## beta-NaFeO2-type magnesium silicon nitride, uniaxially strained by +2% along [100]
PBEsol results
harmonic mean of the directional hole effective masses: 1.387 mₑ
E<sub>strained</sub> − E<sub>unstrained</sub>: 3.103 meV per atom
uniaxial stress (tension positive): 4.814 GPa

## monoclinic SbNb<sub>2</sub>VO<sub>10</sub> [Pm, #6]
PBE results
harmonic mean of the directional hole effective masses: 3.042 mₑ

## ScIn2Al2N5 [R3m]
PBEsol results
harmonic mean of the directional hole effective masses: 0.671 mₑ

## trigonal TiSiC<sub>2</sub> [P3m1, #156]
r²SCAN+rVV10 results
harmonic mean of the directional hole effective masses: 0.383 mₑ

## rhombohedral Sr<sub>3</sub>Te<sub>2</sub>O<sub>9</sub> [R-3c, #167]
LDA results
harmonic mean of the directional hole effective masses: 1.349 mₑ

## cubic perovskite barium titanate, -2% (111) biaxial strain
PBE results
harmonic mean of the directional hole effective masses: 1.142 mₑ
E<sub>strained</sub> − E<sub>unstrained</sub>: 12.93 meV per atom
avg. in-plane stress (+ = tension): -7.840 GPa

## tetragonal Sr<sub>3</sub>HfZr<sub>2</sub>O<sub>9</sub> [P4/mmm, #123], uniaxially strained by +2% along [001]
revTPSS results
harmonic mean of the directional hole effective masses: 1.286 mₑ
E<sub>strained</sub> − E<sub>unstrained</sub>: 4.920 meV per atom
uniaxial stress (tension positive): 5.735 GPa

## rhombohedral YSc<sub>2</sub>In<sub>2</sub>N<sub>5</sub> [R-3m, #166]
PBEsol results
harmonic mean of the directional hole effective masses: 0.423 mₑ
shear modulus (VRH average): 106.2 GPa
VRH Young's modulus: 268.3 GPa
C<sub>11</sub>: 365.0 GPa
C<sub>12</sub>: 113.7 GPa